Simulation summary

Crystal, Symmetry, Functional, Remark, ΔEf [eV atom⁻¹]
tetragonal AlInTe₂, "I4/mcm, #140", HSE06 hybrid DFT, -, -0.48
trigonal AgCs₂F₆Ga, "P3̄m1, #164", r2SCAN+SOC, -, -2.65
rhombohedral As₄In₅Sb, "R3m, #160", HSE06 hybrid DFT, -, -0.32
tetragonal AuCuZn₂, "P4/mmm, #123", HSE06 hybrid DFT, doubtful: it includes the strain energy of another functional's geometry, -0.18
orthorhombic AlLuO₈Ta₂, "Cmmm, #65", rSCAN, doubtful: it includes the strain energy of another functional's geometry, -3.28
Ti2NbAlC2, P3m1, MACE-MPA-0 (machine-learned potential), -, -0.75
tetragonal Br₅ClCs₂Li₄, "I4̄2m, #121", PET-OMAD-S (machine-learned potential), -, -1.75
cubic LaNi₄Sr, "F4̄3m, #216", DFT (PBEsol), -, -0.16
hexagonal ScTa₂Zn₆, "P6/mmm, #191", r2SCAN meta-GGA, -, -0.12
monoclinic Br₆Ca₂Pb, "C2/m, #12", MS1, doubtful: it includes the strain energy of another functional's geometry, -1.80
Sc2Ti2O7, C2/m, r2SCAN meta-GGA, -, -3.57
In2GaAl3P6, P3m1, r2SCAN meta-GGA, -, -0.55
orthorhombic P₂PdRb₂, "Cmcm, #63", DFT (PBEsol), -, -0.52
tetragonal CdK₂Se₄Si, "I4̄, #82", PET-OMat-S+D3(BJ) (machine-learned potential), -, -0.85
YFe2Zn, R3m, PET-OMat-S (machine-learned potential), -, -0.06
CaY2AlO, P4/mmm, HSE06 hybrid DFT, -, -1.39